Calculations on wurtzite AlN with 8.33% Li and 8.33% Ta on the cation sublattice (zero external stress, single Al₄₀Li₄Ta₄N₄₈ SQS cell, lowest-lying free (unconstrained) switching path found, 48-f.u. cell) with DFT (LDA) (remark: not checked against measurements) yield an energy barrier for polarization reversal of 59.6 meV per formula unit.
With ωB97M-V//ωB97X-D3(BJ), we obtain for the gas-phase dissociation SbH(iPr)2 → SbH(iPr) + iPr (remark: not checked against measurements) a ΔE_diss(0 K) of 2.17 eV.
Calculations on a C atom (in C5H16NSi2; bonded to 3 H and Si; one of 5 alike) of reacted SiMe3(NHSiMe3) (split into C5H16NSi2 (on N and Si) and CH3 (on Si)) on clean (0001) surface of β-Si₃N₄ (coverage = 0.67/nm2) with PBEsol ΔSCF on r2SCAN+rVV10 geometries (remark: not checked against measurements; the surface is metastable, as it has a lower form; other products may be lower) yield a core-level C 1s binding-energy shift (relative to C bonded to 3 H and Si in gaseous SiMe3(NHSiMe3)) of 0.32 eV.
Calculations on the band of the bend of SiH bonded to three Rh (2 modes per cell) at the reacting site after the step SiH2Cl* → SiH2* + Cl* (earlier: SiH2Cl2 dissociates at its bond to Cl) on clean Rh(111) (cell area 1.0 nm²) with r2SCAN+rVV10 (remark: such values missed their lab check in r2SCAN+rVV10; the product may have lower forms) yield a minimum harmonic wavenumber among the band's modes of 488 cm-1 and a harmonic vibrational frequency of the band's highest mode of 504 cm-1.
With ωB97X-D3(BJ), we obtain for the reactant complex of the gas-phase abstraction Co(acac)2 + OH → Co(CH3C(O)CHC(CH2)O)(acac) + H2O (quintet; acac: acetylacetonate) an excess of spin-up over spin-down electrons on the first reactant's atoms of 3.60.
Calculations on K in an interstitial position in cubic Sc₂O₃ with r2SCAN with HSE06 band edges (remark: the carriers may be the host's own; a lower state may be missing) yield a ZPL energy for hole capture by the 0 charge state of 4.71 eV, a relaxation energy E_rel (hole capture, initial charge 0) of 1.21 eV, an average phonon energy for hole capture in charge state 0 of 58 meV, a lower bound on the Huang–Rhys factor S for hole capture in charge state 0 of 20.8, a classical nonradiative hole-trapping barrier (defect charge 0 before capture) of 2.52 eV and an emission bandwidth at 300 K for hole capture by a center of charge 0 of 0.70 eV.
Calculations on the gas-phase oxidative addition IrCp + CH3OH → IrH(CH3O)Cp with ωB97X-D3(BJ) yield a d(O–H) of the broken bond in the product of 2.33 Å, an O-H Mayer BO (cleaved bond, product) of 0.00, a new Ir–O bond length in the product of 1.91 Å, an Ir–O Mayer bond order in the product (new bond) of 0.94, a new Ir–H bond length in the product of 1.60 Å and an Ir–H Mayer bond order in the product (new bond) of 0.93.
Calculations on dissolved Ca in Mo3Al [Pm-3n] (rich limits set by the pure elements or spontaneous vacancies, ignoring other compounds) with optB86b-vdW on r2SCAN geometries (remark: the same calculation in r2SCAN missed its lab check; this route is in doubt) yield a Mo-rich equilibrium activation enthalpy of diffusion via V_Mo, with its most stable site as the zero of energy of 5.80 eV and an equilibrium Ea for Mo-vacancy-assisted diffusion from the ground-state site, Al-rich of 5.50 eV.
With DFT-r2SCAN, we obtain for an H atom (of a hydroxyl; nearest O at 0.973 and 2.40 Å; its O has In at 2.16 Å (which has 6 O), In at 2.24 Å (4 O)) at interstitial H (charge -1; as a hydroxyl; nearest metals In at 2.5 Å, Ga at 2.7 Å, In at 2.8 Å, In at 2.8 Å and In at 3.1 Å) in amorphous In-Ga mixed oxide with a molar In-to-Ga ratio of 3:1 (remark: such values missed their lab check, which had only other elements; a learned potential made the glass; metals trap two of the electrons, and in HSE06 such forms are almost never as stable as charge +1) a nuclear quadrupole coupling constant C_Q of ²H of 0.278 MHz and an asymmetry parameter of the nuclear quadrupole interaction of 0.03.
Calculations on P substituting for Ni at the coincidence interface of NiAl(110) with two sheets of graphene (a single solute atom per 1.04 nm², 9:20 in-plane cell ratio, misoriented by 30°, graphene strained 0.8%/-1.2%) with r2SCAN+rVV10 (remark: not checked against measurements; an idealized interface, with no sites tried inside the graphene) yield a ΔE_seg for the lowest-energy segregation site, bulk NiAl substitutional reference (negative = attractive) of -1.91 eV.
With DFT-HSE06, we obtain for a Si–vacancy defect pair (Si_Hf–v_O) in HfO₂ [Pca2₁] (charge -1, spin 1/2, on the O site with 3 Hf at a mean 2.10 Å, about C1 symmetry, nucleus: Hf with 6 O at 2.00 to 2.29 Å, 3.28 Å from the atom with the most spin) (remark: the electron may be partly the host's own) a Voronoi spin population of the atom of 0.076 electrons, a s contribution to the site's PAW-sphere spin magnetisation of 0.001 electrons, a p contribution to the site's PAW-sphere spin magnetisation of 0.002 electrons and a d contribution to the site's PAW-sphere spin magnetisation of 0.042 electrons.
With ωB97M-V//r2SCAN+rVV10, we obtain for SiH(NMe2)3 adsorbed on Si0.5Ge0.5(100), with OH on each dimer's Si and H on its Ge, on alternate sides of the row (coverage 0.82 × 10¹⁴ cm⁻², molecular state) (remark: not checked against measurements; one random arrangement of the alloy) an adsorption energy E_ads (negative = exothermic) of -0.89 eV.